{"formula": "ligand loss from adsorbed Al(CH3CH(CH2)CH3)2(CH2CHCH2) to adsorbed Al(CH3CH(CH2)CH3)(CH2CHCH2) plus adsorbed CH3CH(CH2)CH3 on Al-terminated NiAl(100)", "xc": "harmonic transition-state theory on rev-vdW-DF2", "remark": "this method missed its lab check on barriers", "log10 kf(200 °C) in s⁻¹": 7.2, "log10 kf(300 °C) in s⁻¹": 8.1, "log10 kf(400 °C) in s⁻¹": 8.7, "base-10 logarithm of the per-site reverse rate constant in s⁻¹ at 300 °C and unit coverages": 2.7, "log₁₀ of the surface reaction probability per collision from the gas phase at 300 °C": 0.0}
{"formula": "hydrolytic splitting of the B(OH)2-OSi(OH)3 cluster (borosilicate glass model) at its B-O linkage by H3O⁺ in acidic aqueous solution", "case": "4 further explicit waters, etchant at 1 mol/L, associative path", "xc": "r2SCAN-D4/SMD//B3LYP-D4", "remark": "this method missed its lab check; the change with temperature is unreliable; probably too high, as the hydronium must stay beside the bond", "log₁₀(k_TST/s⁻¹) per bond (80 °C, [etchant] = 1 M)": 2.7, "log₁₀(k_TST/s⁻¹) per bond (160 °C, [etchant] = 1 M)": 2.6}